Calculated properties

Compound & Space group & System & Theory & Result \\
\hline
SrY3Mg4 & P4/mmm & on the lattice of SrCa3Mg4 & PET-OMat-S (machine-learned potential) & Hill-averaged shear modulus GH 14.20 GPa; E_VRH 35.78 GPa; elastic modulus C11 53.75 GPa; elastic modulus C12 1.18 GPa; elastic modulus C13 20.11 GPa; elastic modulus C33 33.41 GPa \\
MnNiTa₂ & P4/mmm & - & PET-OMat-S (machine-learned potential) & Hill-averaged shear modulus GH 56.22 GPa; E_VRH 155.3 GPa; elastic modulus C11 307.3 GPa; elastic modulus C12 162.4 GPa; elastic modulus C13 190.7 GPa; elastic modulus C33 262.4 GPa \\
SSeSi & P4̄m2 & - & rev-vdW-DF2 & Hill-averaged shear modulus GH 17.86 GPa; E_VRH 45.52 GPa; elastic modulus C11 154.5 GPa; elastic modulus C12 -4.42 GPa; elastic modulus C13 11.72 GPa \\
AgCu₂In₂Ni & P3m1 & - & PET-OMat-S (machine-learned potential) & Hill-averaged shear modulus GH 28.73 GPa; E_VRH 78.71 GPa; elastic modulus C11 163.5 GPa; elastic modulus C12 84.89 GPa; elastic modulus C13 58.75 GPa; elastic modulus C33 175.3 GPa \\
MoPd₄Ti & C2/m & - & MACE-MPA-0 (machine-learned potential) & Hill-averaged shear modulus GH 73.57 GPa; E_VRH 194.4 GPa; Poisson's ratio (Hill) 0.322; longitudinal wave velocity of the polycrystalline aggregate 5.211 km/s; isotropic aggregate VS 2.673 km/s; ΘD (elastic) 359.0 K \\
CsRb2RhO4 & I-4m2 & - & SevenNet-0 (machine-learned potential) & Hill-averaged shear modulus GH 11.09 GPa; E_VRH 29.30 GPa; elastic modulus C11 56.26 GPa; elastic modulus C12 27.80 GPa; elastic modulus C13 15.31 GPa; elastic modulus C33 32.05 GPa \\
AgAu₅P & P4/mmm & keeping the MgAu₅P lattice & PET-OMat-S (machine-learned potential) & Hill-averaged shear modulus GH 15.41 GPa; E_VRH 44.18 GPa; elastic modulus C11 128.4 GPa; elastic modulus C12 102.5 GPa; elastic modulus C13 101.2 GPa; elastic modulus C33 133.8 GPa \\
Cu₃Se₂ & R32 & keeping the Pd₃Se₂ lattice & SevenNet-l3i5 (machine-learned potential) & Hill-averaged shear modulus GH 13.11 GPa; E_VRH 34.28 GPa; elastic modulus C11 53.87 GPa; elastic modulus C12 18.60 GPa; elastic modulus C13 21.69 GPa; elastic modulus C33 38.17 GPa \\
AuNaSe₂ & C2/m & - & MACE-MPA-0 (machine-learned potential) & Hill-averaged shear modulus GH 12.02 GPa; E_VRH 31.93 GPa; Poisson's ratio (Hill) 0.328; longitudinal wave velocity of the polycrystalline aggregate 2.881 km/s; isotropic aggregate VS 1.456 km/s; ΘD (elastic) 160.7 K \\
C₃Ti₂V₂ & R3m & - & PET-OMAD-S (machine-learned potential) & Hill-averaged shear modulus GH 77.31 GPa; E_VRH 205.3 GPa; elastic modulus C11 407.9 GPa; elastic modulus C12 120.3 GPa; elastic modulus C13 88.52 GPa; elastic modulus C33 384.2 GPa \\
AsGa₆P₄Sb & C222 & - & GFN1-xTB (tight binding) & Hill-averaged shear modulus GH 31.91 GPa; E_VRH 82.26 GPa; Poisson's ratio (Hill) 0.289; empirical Vickers hardness estimate 4.819 GPa; longitudinal wave velocity of the polycrystalline aggregate 4.993 km/s; isotropic aggregate VS 2.721 km/s \\
Ba2CaSe3 & P-3m1 & on the lattice of Ba2CaS3 & r²SCAN & Hill-averaged shear modulus GH 30.23 GPa; E_VRH 78.67 GPa; elastic modulus C11 101.3 GPa; elastic modulus C12 38.67 GPa; elastic modulus C13 55.09 GPa \\